First-principles data

DFT-r2SCAN predicts that Mg4La2PtZn [Amm2] has a formation enthalpy of -0.5 eV/atom.
MS1 gives GaBiO2S [P4mm, No. 99] a formation enthalpy of -1.2 eV/atom.
LAK gives LiZrPdIn intermetallic [P4/nmm, No. 129] (remark: doubtful: it includes the strain energy of another functional's geometry) a formation enthalpy of -0.4 eV/atom.
PET-OMat-S (machine-learned potential) gives TiTa3C2Si2 [P3m1, No. 156] a formation enthalpy of -0.6 eV/atom.
DFT-r2SCAN gives Al3In3P2As4 [P3m1, No. 156] a formation enthalpy of -0.5 eV/atom.
DFT-PBEsol gives MnRhNiAl intermetallic [Pmmm, No. 47] a formation enthalpy of -0.5 eV/atom.
DFT-HSE06 gives InB2N3 [P6_3/m, No. 176] (remark: doubtful: it includes the strain energy of another functional's geometry) a formation enthalpy of -0.5 eV/atom.
rev-vdW-DF2 gives SeS2 [P-3m1, No. 164] a formation enthalpy of 0.1 eV/atom.